Simulation summary

compound & symmetry & system & theory & mean NN distance [Å] & film thickness measured between the outermost atomic centers [Å] & smallest interatomic separation [Å] \\
\hline
Lu1 O3 Y1(11-20) & P3m1, #156 & 7.3 Å film & r2SCAN & 2.146 & 5.771 & 2.078 \\